According to r2SCAN with spin–orbit coupling, MgMn2B6 (space group Immm) has a magnetocrystalline anisotropy K of 0.24 MJ/m³ and a MAE of 0.061 meV per magnetic atom.
At the r²SCAN level, the 193Ir Mössbauer spectrum of Ir2MoAl (space group P4/mmm) shows a ΔEQ(Ir) of 1.82 mm/s, a principal EFG component Vzz at the Ir site of 11.8 ×10²¹ V/m² and an asymmetry parameter of the electric field gradient at Ir of 0.00.
According to r²SCAN, NiRu4Ir4 (space group I4/mmm) has a principal EFG component Vzz at the Ir site of 4.31 ×10²¹ V/m², an asymmetry parameter of the electric field gradient at Ir of 0.25, an absolute value of eQV_zz/h at the iridium nucleus of 85.1 MHz and a highest ν_NQR(Ir) of 43.0 MHz.
At the r2SCAN with spin–orbit coupling level, TlGdSeS (space group R3m) shows an orbital contribution to the Gd magnetic moment with spins oriented along [−0.37 −0.19 1] of 0.020 μ_B and a Gd orbital moment for magnetization along the b axis of 0.018 μ_B.
According to HSE06, a random alloy of CdSiAs1.25P0.75 (space group I-42d) has a calculated bowing parameter b of the energy gap of 0.27 eV.
According to r²SCAN, Ir-193 Mossbauer data on Fe6RhIr (space group P4/mmm) has a ΔEQ(Ir) of 0.64 mm/s, a principal EFG component Vzz at the Ir site of 4.14 ×10²¹ V/m² and an asymmetry parameter of the electric field gradient at Ir of 0.00.
At the r²SCAN level, YScGe2O7 (space group C2) (at 300 K) shows a four-phonon percentage of the total scattering rate of heat-carrying phonons of 25 and a percentage of lattice thermal conductivity from wave-like tunnelling of 14.
According to r²SCAN, Ce3Cu4Ge4 (space group Immm) has an average QTAIM charge of Ce of 1.45 e, an average QTAIM charge of Cu of -0.20 e and an average QTAIM charge of Ge of -0.89 e.